HSE06 predicts that an As interstitial defect in Si₂CN₄ (space group Aea2, orthorhombic) has a distance from the As atom to its nearest neighbour, C (charge -3) of 1.99 Å.